Simulation summary

Crystal; System; Theory; Remark; Result
thermal ALD of RuAl on Al-terminated RuAl(100) from Ru(C6H6)(chd), then Al(CH3CH(CH2)CH3)3; doses: 10 Pa for 2 s then 100 Pa for 10 s, with 5 s purges, chd: 1,3-cyclohexadiene; a mean-field microkinetic model on optB88-vdW//rev-vdW-DF2 (worse than guessing on published processes); "this model missed its lab check; growth from the precursor alone may be false; the model has no sink for the precursor's carbon, so any that stays limits growth; the cycles deposit an excess of the co-reactant's metal, off the film's composition; the co-reactant alone keeps depositing its own metal"; "net Al growth per cycle (300 °C) 310000 atoms/nm²; net Ru growth per cycle (300 °C) 0.80 atoms/nm²; net Al growth per cycle (400 °C) 7.2e+06 atoms/nm²; net Ru growth per cycle (400 °C) 1.4 atoms/nm²"
thermal-mode ALD of RhAl, step 1 RhF₆, step 2 AlI₃, step 3 H₂, on the RhAl(110) growth surface with both Al and Rh in the terminating layer; doses: 10 Pa for 2 s then 100 Pa for 10 s then 100 Pa for 10 s, with 5 s purges; a mean-field microkinetic model on RPBE//rev-vdW-DF2 (worse than guessing on published processes); "this model missed its lab check; saturation is unsure, as dense layers rebuild the surface; no growth of RhAl, with solid AlF3 favoured; that may be false, as this functional puts deposition too far uphill"; "net Al growth per cycle (100 °C) 0.00 atoms/nm²; net Rh growth per cycle (100 °C) 0.00 atoms/nm²"
thermal ALD of Al3Ta on Al-terminated Al3Ta(110) from TaF5, then Al(CH3)2Cl, then H2; doses: 10 Pa for 2 s then 100 Pa for 10 s then 100 Pa for 10 s, with 5 s purges; a mean-field microkinetic model on r2SCAN+rVV10//rev-vdW-DF2 (worse than guessing on published processes); "this model missed its lab check; saturation is unsure, as dense layers rebuild the surface; growth, with solid C favoured; the co-reactant alone keeps depositing its own metal; the outcome rests on a by-product's vapour pressure, which is very unsure"; "net Al growth per cycle (300 °C) 6.9 atoms/nm²; net Ta growth per cycle (300 °C) 2.3 atoms/nm²"
thermal ALD of Al3Sc on Al/Sc-terminated Al3Sc(111) from ScCp2Cl, then Al(N(CH3)2)3, then H2; doses: 10 Pa for 2 s then 100 Pa for 10 s then 100 Pa for 10 s, with 5 s purges; a mean-field microkinetic model on rev-vdW-DF2 (worse than guessing on published processes); "this model missed its lab check; the model has no sink for the precursor's carbon, so any that stays limits growth; saturation is unsure, as dense layers rebuild the surface; self-limited growth, with solid ScN favoured; not yet steady"; "net Al growth per cycle (400 °C) 0.53 atoms/nm²; net Sc growth per cycle (400 °C) 0.18 atoms/nm²"